First-principles data

Q: What does DFT (r2SCAN) give for a film with its surfaces parallel to the (111) planes of YbTl3 (about 8 Å thick, with indium in place of the outermost thallium)?
A: The work function Φ is 3.76 eV.

Q: What does DFT (r2SCAN) give for a 2D form of Nb3VTe8 (remark: not the ground state; doubtful)?
A: The work function Φ is 4.81 eV.

Task: estimate the DFT (r2SCAN) result for the (110) facet of PdCu2Al (F-43m) (film thickness 6.3 Å).
Answer: work function Φ 4.79 eV

Q: What does DFT (PBEsol) give for the (110) surface of Cr2Ta2C3 (C2/m) (8.6 Å film)?
A: The work function Φ is 3.41 eV.

Task: estimate the hybrid DFT (HSE06) result for a (100) film of Zr2Ge (about 8 Å thick, with Sn for the outermost Ge).
Answer: work function Φ 3.94 eV

Q: What does DFT (PBEsol) give for the (100) facet of TaRuRhGa (I-4m2) (film thickness 8.2 Å)?
A: The work function Φ is 4.64 eV.

Q: What does optPBE-vdW give for a film with its surfaces parallel to the (110) planes of Y3Au2Zn (about 13 Å thick, with silver in place of the outermost gold)?
A: The work function Φ is 3.59 eV.

Q: What does DFT (r2SCAN) give for the (001) facet of Fe4B3 (C2/c) (film thickness 11.1 Å) (remark: doubtful)?
A: The work function Φ is 4.54 eV.

Task: estimate the DFT (PBEsol) result for the (0001) facet of BaAu3Bi3 (P6_3/m) (film thickness 4.8 Å).
Answer: work function Φ 2.83 eV

Task: estimate the hybrid DFT (HSE06) result for the (001) facet of NbSi (P2_13) (film thickness 7.5 Å).
Answer: work function Φ 3.98 eV

Q: What does DFT-LDA give for the (0001) facet of HfPd3 (R-3m) (film thickness 18.3 Å) (remark: doubtful)?
A: The work function Φ is 5.18 eV.

Q: What does vdW-DF-cx give for the (110) facet of La2PdAs (Cmcm) (film thickness 8.1 Å)?
A: The work function Φ is 1.87 eV.

Task: estimate the HSE03 result for a film with its surfaces parallel to the (110) planes of IrCoCuAl (about 8 Å thick, with ruthenium in place of the outermost aluminum) (remark: doubtful).
Answer: work function Φ 4.93 eV

Q: What does r2SCAN+SOC give for the (100) facet of Nb5Bi (Cmmm) (film thickness 9.2 Å)?
A: The work function Φ is 4.36 eV.

Q: What does r2SCAN+SOC give for the (110) facet of HfAgCuIn (F-43m) (film thickness 13.8 Å) (remark: doubtful: the cells may differ in a second way, such as a distortion that only some of them made, so their differences needn't come from the stated change)?
A: The work function Φ is 4.29 eV.

Task: estimate the r2SCAN+D3(BJ)+SOC result for the (110) facet of Ag3Cu2 (P4mm) (film thickness 8.1 Å).
Answer: work function Φ 4.36 eV